First-principles data

* monoclinic hafnium(IV) oxide, Au on the Hf site, charge 0, spin 1/2, about C1 symmetry, nucleus: Hf with 7 O at 2.07 to 2.16 Å, 2.07 Å from the atom with the most spin: DD-PBE0 on HSE06 geometries (remark: this charge is never the stable one) Voronoi spin population of the atom -0.016 electrons
* H-covered Si(001)-2×1, band of the twist of SiH2 bonded to two Si (one mode per cell) at the reacting site before the step H* + H* → H2(g) (with one atom from each of two neighbouring top atoms that aren't dimerised (SiH-H and GeH-H); each site atom also has an outer H), 2.4 nm² cell: PBEsol harm. freq. 577 cm-1
* [Ni(NO3)2(H2O)4](aq) + NO3⁻(aq) ⇌ [Ni(NO3)3(H2O)3]⁻(aq) + H2O, ligand, in any protonation state: nitrate: r²SCAN-D4/SMD//B3LYP-D4 with no outer waters (remark: the same calculation in ωB97M-V/SMD missed its lab check; the method's mean absolute error on like measurements is 8.8 log units) log K for binding at 25 °C 0.6
* Cu (copper) (#225), suspended (111)-oriented film, 0.41 nm in thickness,, 2 monolayers: PBEsol on rescaled r²SCAN geometries (remark: this method missed its lab check on elements' work functions) electron work function 4.86 eV